Calculated properties

Formula, Space group, Method, ΔE_f [eV/atom]
monoclinic LaAu₃C₃, "C2/m, no. 12", r²SCAN, -0.4